Relaxed structures from a DFT study of the reaction Sn(NMe2)4 → Sn(NMe2)3* + NMe2* (dissociative adsorption) on bare monoclinic ZrO2(-111)

They can include metastable forms, forms that only their symmetry keeps from distorting, and reference structures, such as a clean host or a free molecule. Many lattices were held, and may come from another functional. Learned potentials proposed many of the starting structures, and made any amorphous part.

A slab (8 C, 24 H, 4 N, 72 O, 1 Sn and 36 Zr atoms), relaxed in r2SCAN+rVV10 with the first 36 atoms held:
145
Lattice="11.9703 0 0 -4.9808 11.1149 0 0 0 27.5" pbc="T T F"
O 8.003 3.232 6
O 2.352 6.937 6
O -3.298 10.642 6
O 10.682 0.442 6.446
O 5.031 4.147 6.446
O -0.619 7.852 6.446
O 4.436 0.532 6.537
O -1.214 4.237 6.537
O 5.106 7.942 6.537
O 8.232 0.659 6.926
Zr 9.528 2.347 6.899
O 2.582 4.364 6.926
Zr 3.877 6.052 6.899
O -3.069 8.069 6.926
Zr -1.773 9.757 6.899
O 1.8 2.027 7.142
O 8.12 5.732 7.142
O 2.47 9.437 7.142
Zr 3.832 2.599 7.155
Zr -1.819 6.304 7.155
Zr 4.501 10.009 7.155
Zr 6.307 0.128 7.431
Zr 0.589 0.353 7.428
Zr 0.657 3.833 7.431
Zr 6.909 4.058 7.428
Zr 6.976 7.538 7.431
Zr 1.258 7.763 7.428
O 5.876 2.143 7.948
O 0.226 5.848 7.948
O 6.546 9.553 7.948
O -0.562 2.257 8.149
O 5.758 5.962 8.149
O 0.108 9.667 8.149
O 8.593 3.098 8.498
O 2.943 6.803 8.498
O -2.708 10.508 8.498
O 3.78 2.941 9.138
O -1.878 6.675 9.141
O 4.434 10.366 9.146
O 6.697 0.207 9.524
O 1.041 3.915 9.509
O 7.369 7.627 9.526
O 0.248 0.297 9.739
O 6.566 4.003 9.746
O 0.921 7.731 9.738
Zr 5.562 2.056 10.048
Zr -0.123 5.785 10.058
Zr 6.181 9.495 10.096
O 4.252 0.476 10.238
O -1.404 4.182 10.194
O 4.915 7.865 10.191
Zr -0.276 2.284 10.275
Zr 6.051 6.006 10.277
Zr 0.4 9.722 10.318
Zr 8.618 3.601 10.51
Zr 2.967 7.301 10.491
Zr -2.685 11.006 10.506
O 9.742 1.732 10.598
O 4.086 5.424 10.596
O -1.564 9.147 10.602
Zr 2.796 3.832 10.735
Zr 8.519 0.099 10.828
Zr -2.83 7.534 10.782
O 1.782 1.883 11.071
O 8.097 5.607 11.082
O 2.451 9.296 11.107
O 7.301 1.948 11.319
O 1.639 5.692 11.281
O -3.991 9.389 11.331
O 4.57 2.944 11.665
O -1.073 6.662 11.674
O 5.209 10.317 11.685
O -0.262 2.798 12.287
O 6.054 6.499 12.308
O 0.422 10.176 12.364
O 8.873 3.641 12.623
O 3.2 7.339 12.63
O -2.366 11.062 12.697
O 2.455 3.786 12.826
O -3.163 7.462 12.919
O 8.107 0.034 12.982
Zr 1.393 1.858 13.342
Zr 7.739 5.532 13.35
Zr 2.164 9.19 13.292
Zr 7.675 2.067 13.379
Zr 2.01 5.771 13.362
Zr -3.65 9.483 13.386
O 0.234 0.169 13.598
Zr 4.494 3.366 13.623
O 6.529 3.872 13.664
Zr -1.159 6.94 13.743
O 0.088 5.219 13.81
Zr 4.377 0.009 13.893
O 5.743 1.544 13.943
Zr -1.23 3.538 13.871
Zr 5.139 7.251 13.913
O 0.918 7.575 13.868
O 6.458 8.926 13.936
Zr 5.177 10.733 14.025
O 9.522 1.779 14.301
O 3.28 1.852 14.315
O -2.376 5.365 14.349
O 3.889 5.378 14.272
O -1.654 9.068 14.329
O 3.942 9.025 14.351
O 0.323 2.68 14.792
O 6.661 6.354 14.812
O 1.023 10.028 14.883
H -3.159 10.254 16.07
N 5.436 10.741 16.106
N -0.993 7.114 16.158
Sn -0.154 9.049 16.153
H -2.995 7.827 16.261
N -1.155 10.925 16.253
H 2.008 0.881 16.366
H 10.524 1.701 16.414
H 0.866 6.141 16.431
H 5.226 8.659 16.395
H -0.563 5.1 16.574
H 9.176 6.118 16.617
C -2.571 11.005 16.611
H 5.646 0.73 16.793
C -0.159 6.094 16.804
C -2.343 7.104 16.759
H 2.753 9.777 16.814
H 4.211 1.779 16.886
C 5.691 9.533 16.86
C 10.671 0.771 16.958
H 6.77 9.312 16.964
C 4.589 0.765 17.068
H -0.265 0.778 17.345
H -2.737 10.827 17.683
H 10.002 0.761 17.836
H -2.319 7.33 17.834
N 1.095 8.87 17.751
C 2.347 9.595 17.812
H -0.13 6.208 17.894
H 5.285 9.609 17.881
H 4.495 0.551 18.142
H 2.257 10.567 18.331
H 3.087 9 18.368
H -0.446 8.136 18.99
C 0.529 8.629 19.061
H 0.386 9.558 19.642
H 1.185 7.974 19.657

A slab (8 C, 24 H, 4 N, 72 O, 1 Sn and 36 Zr atoms), relaxed in r2SCAN+rVV10 with the first 36 atoms held:
145
Lattice="11.9703 0 0 -4.9808 11.1149 0 0 0 27.5" pbc="T T F"
O 8.003 3.232 6
O 2.352 6.937 6
O -3.298 10.642 6
O 10.682 0.442 6.446
O 5.031 4.147 6.446
O -0.619 7.852 6.446
O 4.436 0.532 6.537
O -1.214 4.237 6.537
O 5.106 7.942 6.537
O 8.232 0.659 6.926
Zr 9.528 2.347 6.899
O 2.582 4.364 6.926
Zr 3.877 6.052 6.899
O -3.069 8.069 6.926
Zr -1.773 9.757 6.899
O 1.8 2.027 7.142
O 8.12 5.732 7.142
O 2.47 9.437 7.142
Zr 3.832 2.599 7.155
Zr -1.819 6.304 7.155
Zr 4.501 10.009 7.155
Zr 6.307 0.128 7.431
Zr 0.589 0.353 7.428
Zr 0.657 3.833 7.431
Zr 6.909 4.058 7.428
Zr 6.976 7.538 7.431
Zr 1.258 7.763 7.428
O 5.876 2.143 7.948
O 0.226 5.848 7.948
O 6.546 9.553 7.948
O -0.562 2.257 8.149
O 5.758 5.962 8.149
O 0.108 9.667 8.149
O 8.593 3.098 8.498
O 2.943 6.803 8.498
O -2.708 10.508 8.498
O 3.78 2.94 9.138
O -1.879 6.674 9.141
O 4.434 10.366 9.146
O 6.697 0.207 9.524
O 1.041 3.914 9.509
O 7.369 7.626 9.526
O 0.248 0.297 9.739
O 6.566 4.003 9.746
O 0.921 7.731 9.738
Zr 5.562 2.055 10.048
Zr -0.124 5.785 10.058
Zr 6.181 9.495 10.096
O 4.252 0.476 10.239
O -1.404 4.182 10.196
O 4.915 7.865 10.192
Zr -0.276 2.284 10.275
Zr 6.051 6.006 10.278
Zr 0.4 9.722 10.317
Zr 8.617 3.601 10.51
Zr 2.967 7.3 10.491
Zr -2.685 11.006 10.506
O 9.741 1.732 10.598
O 4.086 5.423 10.595
O -1.565 9.146 10.601
Zr 2.796 3.832 10.735
Zr 8.519 0.099 10.828
Zr -2.83 7.534 10.782
O 1.782 1.883 11.071
O 8.097 5.606 11.082
O 2.452 9.296 11.106
O 7.301 1.948 11.319
O 1.639 5.692 11.281
O -3.991 9.389 11.331
O 4.571 2.945 11.666
O -1.074 6.661 11.673
O 5.21 10.318 11.685
O -0.264 2.795 12.288
O 6.052 6.494 12.309
O 0.422 10.174 12.363
O 8.871 3.641 12.624
O 3.201 7.337 12.629
O -2.367 11.061 12.696
O 2.455 3.785 12.826
O -3.164 7.461 12.919
O 8.107 0.034 12.982
Zr 1.392 1.858 13.342
Zr 2.164 9.189 13.291
Zr 7.674 2.067 13.38
Zr 7.737 5.531 13.352
Zr 2.01 5.771 13.362
Zr -3.65 9.482 13.386
O 0.234 0.168 13.602
Zr 4.494 3.365 13.624
O 6.529 3.87 13.672
Zr -1.159 6.94 13.743
O 0.088 5.218 13.808
Zr 4.375 0.007 13.891
O 5.741 1.542 13.939
Zr -1.231 3.537 13.872
Zr 5.138 7.25 13.914
O 0.919 7.574 13.865
O 6.457 8.925 13.932
Zr 5.177 10.731 14.023
O 9.522 1.779 14.301
O 3.279 1.851 14.315
O 3.888 5.377 14.273
O 3.941 9.024 14.35
O -1.655 9.067 14.329
O -2.377 5.366 14.35
O 0.323 2.681 14.792
O 6.661 6.356 14.814
O 1.023 10.029 14.881
H -3.156 10.232 16.08
N 5.434 10.733 16.104
N -0.983 7.116 16.156
Sn -0.151 9.052 16.155
N -1.159 10.925 16.247
H -2.988 7.817 16.259
H 1.994 0.865 16.356
H 10.553 1.693 16.41
H 0.88 6.15 16.422
H 5.208 8.653 16.393
H -0.544 5.103 16.57
H 9.192 6.112 16.625
C -2.575 10.995 16.61
H 5.632 0.767 16.758
C -0.143 6.098 16.8
C -2.332 7.101 16.76
H 2.728 9.862 16.842
H 4.178 1.785 16.873
C 5.675 9.525 16.86
C 10.676 0.762 16.957
H 6.753 9.298 16.974
C 4.58 0.78 17.051
H -0.265 0.751 17.358
H -2.734 10.828 17.685
H 9.996 0.765 17.826
H -2.309 7.334 17.834
N 1.096 8.887 17.759
C 2.31 9.677 17.835
H -0.11 6.212 17.889
H 5.262 9.605 17.878
H 4.507 0.566 18.126
H 2.158 10.65 18.335
H 3.065 9.131 18.418
H -0.437 8.114 18.985
C 0.512 8.655 19.063
H 0.313 9.59 19.616
H 1.185 8.049 19.69

A slab (8 C, 24 H, 4 N, 72 O, 1 Sn and 36 Zr atoms), relaxed in r2SCAN+rVV10 with the first 36 atoms held:
145
Lattice="11.9703 0 0 -4.9808 11.1149 0 0 0 27.5" pbc="T T F"
O 8.003 3.232 6
O 2.352 6.937 6
O -3.298 10.642 6
O 10.682 0.442 6.446
O 5.031 4.147 6.446
O -0.619 7.852 6.446
O 4.436 0.532 6.537
O -1.214 4.237 6.537
O 5.106 7.942 6.537
O 8.232 0.659 6.926
Zr 9.528 2.347 6.899
O 2.582 4.364 6.926
Zr 3.877 6.052 6.899
O -3.069 8.069 6.926
Zr -1.773 9.757 6.899
O 1.8 2.027 7.142
O 8.12 5.732 7.142
O 2.47 9.437 7.142
Zr 3.832 2.599 7.155
Zr -1.819 6.304 7.155
Zr 4.501 10.009 7.155
Zr 6.307 0.128 7.431
Zr 0.589 0.353 7.428
Zr 0.657 3.833 7.431
Zr 6.909 4.058 7.428
Zr 6.976 7.538 7.431
Zr 1.258 7.763 7.428
O 5.876 2.143 7.948
O 0.226 5.848 7.948
O 6.546 9.553 7.948
O -0.562 2.257 8.149
O 5.758 5.962 8.149
O 0.108 9.667 8.149
O 8.593 3.098 8.498
O 2.943 6.803 8.498
O -2.708 10.508 8.498
O 3.78 2.941 9.138
O -1.879 6.674 9.142
O 4.434 10.366 9.145
O 6.697 0.207 9.523
O 1.041 3.915 9.509
O 7.369 7.626 9.526
O 0.248 0.298 9.739
O 6.566 4.003 9.746
O 0.921 7.731 9.738
Zr 5.561 2.056 10.048
Zr -0.123 5.785 10.058
Zr 6.181 9.495 10.096
O 4.252 0.477 10.238
O -1.404 4.182 10.196
O 4.915 7.865 10.192
Zr -0.276 2.285 10.276
Zr 6.051 6.006 10.278
Zr 0.4 9.722 10.317
Zr 8.618 3.601 10.51
Zr 2.967 7.3 10.491
Zr -2.685 11.006 10.506
O 9.742 1.733 10.598
O 4.086 5.423 10.595
O -1.565 9.146 10.601
Zr 2.796 3.832 10.736
Zr 8.519 0.099 10.827
Zr -2.83 7.534 10.782
O 1.782 1.884 11.071
O 8.097 5.607 11.083
O 2.453 9.295 11.104
O 7.301 1.949 11.318
O 1.638 5.691 11.283
O -3.99 9.389 11.33
O 4.57 2.944 11.666
O -1.073 6.663 11.674
O 5.21 10.318 11.685
O -0.263 2.797 12.288
O 6.052 6.495 12.309
O 0.423 10.173 12.361
O 8.871 3.642 12.624
O 3.198 7.338 12.63
O -2.366 11.062 12.695
O 2.455 3.785 12.828
O -3.163 7.461 12.92
O 8.107 0.033 12.979
Zr 1.393 1.858 13.343
Zr 2.167 9.19 13.289
Zr 7.674 2.067 13.378
Zr 7.737 5.531 13.352
Zr 2.01 5.771 13.365
Zr -3.648 9.483 13.385
O 0.235 0.168 13.598
Zr 4.493 3.364 13.625
O 6.528 3.871 13.671
Zr -1.159 6.94 13.744
O 0.088 5.219 13.81
Zr 4.377 0.006 13.893
O 5.741 1.543 13.938
Zr -1.23 3.537 13.873
Zr 5.138 7.251 13.914
O 0.92 7.575 13.88
O 6.459 8.926 13.933
Zr 5.178 10.733 14.023
O 3.28 1.849 14.318
O 9.522 1.777 14.297
O 3.888 5.378 14.274
O -1.65 9.071 14.324
O -2.377 5.366 14.351
O 3.944 9.024 14.352
O 0.322 2.679 14.794
O 6.66 6.355 14.814
O 1.031 10.033 14.874
Sn -0.132 9.041 16.145
H -3.143 10.26 16.081
N 5.442 10.749 16.104
N -1 7.121 16.157
H -2.988 7.87 16.254
N -1.136 10.918 16.256
H 2.034 0.883 16.387
H 10.438 1.71 16.427
H 0.838 6.11 16.435
H 5.314 8.658 16.38
H -0.613 5.101 16.583
H 9.149 6.156 16.603
C -2.549 11.004 16.624
H 5.67 0.727 16.777
C -0.187 6.086 16.808
C -2.353 7.133 16.752
H 2.799 9.745 16.766
H 4.234 1.772 16.886
C 5.729 9.55 16.858
C 10.642 0.784 16.96
H 6.814 9.373 16.986
C 4.617 0.759 17.064
H -0.288 0.837 17.325
N 1.142 8.853 17.724
H -2.709 10.82 17.697
H -2.33 7.354 17.828
C 2.393 9.584 17.767
H 9.992 0.736 17.851
H -0.155 6.205 17.898
H 5.299 9.605 17.87
H 4.534 0.545 18.138
H 3.133 9.003 18.336
H 2.301 10.566 18.265
H -0.395 8.143 18.983
C 0.581 8.636 19.04
H 1.238 7.992 19.645
H 0.442 9.575 19.605

A slab (8 C, 24 H, 4 N, 72 O, 1 Sn and 36 Zr atoms), relaxed in r2SCAN+rVV10 with the first 36 atoms held:
145
Lattice="11.9703 0 0 -4.9808 11.1149 0 0 0 27.5" pbc="T T F"
O 8.003 3.232 6
O 2.352 6.937 6
O -3.298 10.642 6
O 10.682 0.442 6.446
O 5.032 4.147 6.446
O -0.619 7.852 6.446
O 4.436 0.532 6.537
O -1.214 4.237 6.537
O 5.106 7.942 6.537
O 8.232 0.659 6.926
Zr 9.528 2.347 6.899
O 2.582 4.364 6.926
Zr 3.877 6.052 6.899
O -3.069 8.069 6.926
Zr -1.773 9.757 6.899
O 1.8 2.027 7.142
O 8.12 5.732 7.142
O 2.47 9.437 7.142
Zr 3.832 2.599 7.155
Zr -1.819 6.304 7.155
Zr 4.501 10.009 7.155
Zr 6.307 0.128 7.431
Zr 0.589 0.353 7.428
Zr 0.657 3.833 7.431
Zr 6.909 4.058 7.428
Zr 6.976 7.538 7.431
Zr 1.258 7.762 7.428
O 5.876 2.143 7.948
O 0.226 5.848 7.948
O 6.546 9.553 7.948
O -0.562 2.257 8.149
O 5.758 5.962 8.149
O 0.108 9.667 8.149
O 8.593 3.098 8.498
O 2.943 6.803 8.498
O -2.708 10.508 8.498
O 3.783 2.937 9.137
O -1.868 6.676 9.135
O 4.428 10.386 9.149
O 6.705 0.211 9.531
O 1.041 3.921 9.504
O 7.358 7.62 9.516
O 0.241 0.307 9.733
O 6.564 3.996 9.748
O 0.923 7.733 9.743
Zr -0.115 5.775 10.045
Zr 5.58 2.051 10.058
Zr 6.164 9.506 10.089
O 4.259 0.467 10.227
O -1.411 4.189 10.19
O 4.913 7.867 10.191
Zr -0.279 2.295 10.271
Zr 6.049 5.997 10.278
Zr 0.396 9.725 10.322
Zr 8.606 3.59 10.53
Zr 2.97 7.302 10.495
Zr -2.685 11.008 10.497
O 9.747 1.744 10.615
O 4.087 5.419 10.592
O -1.56 9.135 10.6
Zr 2.801 3.827 10.728
Zr -2.858 7.543 10.741
Zr 8.501 0.135 10.847
O 1.778 1.885 11.059
O 8.108 5.597 11.058
O 2.454 9.307 11.114
O 1.638 5.69 11.281
O -4 9.393 11.288
O 7.301 1.962 11.358
O 4.565 2.917 11.66
O -1.076 6.657 11.669
O 5.204 10.331 11.689
O -0.231 2.869 12.271
O 6.075 6.489 12.299
O 0.403 10.177 12.386
O 3.251 7.318 12.625
O -2.382 11.039 12.646
O 8.892 3.679 12.68
O 2.469 3.786 12.818
O -3.176 7.459 12.853
O 8.113 0.069 13.006
Zr 1.402 1.855 13.31
Zr 7.77 5.542 13.337
Zr 2.19 9.194 13.278
Zr 2.032 5.769 13.359
Zr -3.655 9.466 13.357
Zr 7.725 2.089 13.52
O 0.246 0.167 13.631
Zr 4.505 3.33 13.609
O 6.516 3.859 13.571
Zr -1.128 7.025 13.639
O 0.911 7.617 13.703
Zr -1.181 3.593 13.873
O 0.12 5.292 13.894
Zr 5.153 7.236 13.903
O 6.455 8.884 13.859
Zr -0.681 10.975 13.925
Zr 5.201 10.718 13.959
O 5.743 1.485 14.103
O 3.282 1.774 14.227
O 9.672 1.766 14.214
O 3.899 5.343 14.278
O 3.955 9.031 14.331
O -1.744 9.092 14.285
O -2.327 5.479 14.368
O 0.387 2.734 14.765
O 6.666 6.311 14.806
O 1.174 10.066 14.895
N 5.509 10.6 16.05
H -0.306 1.246 16.089
N 7.456 2.184 16.089
H 5.607 3.25 16.064
Sn 6.382 0.365 16.249
H 7.033 4.263 16.262
N 4.26 0.212 16.381
C 6.592 3.299 16.536
H 4.528 8.804 16.514
C 11.523 0.313 16.635
H 3.736 2.262 16.553
H 9.267 3.121 16.6
H -4.45 10.899 16.641
H 9.3 1.339 16.68
H -0.468 9.247 16.678
H 2.427 1.141 16.876
C 8.698 2.225 16.882
H 2.051 8.62 16.902
H 6.28 8.797 16.856
C 5.362 9.416 16.862
C 3.502 1.303 17.009
H -2.084 9.865 17.047
C -1.012 10.083 17.118
H 6.437 3.28 17.624
H 11.302 0.55 17.692
N 2.187 10.493 17.837
C 2.115 9.049 17.906
H 5.161 9.68 17.914
H 8.493 2.304 17.957
H 3.708 1.356 18.088
H -0.747 10.168 18.181
H 3.02 8.649 18.385
H 1.248 8.696 18.491
H 7.188 1.084 19.076
C 2.261 11.109 19.143
H 3.21 10.856 19.642
H 1.444 10.78 19.809
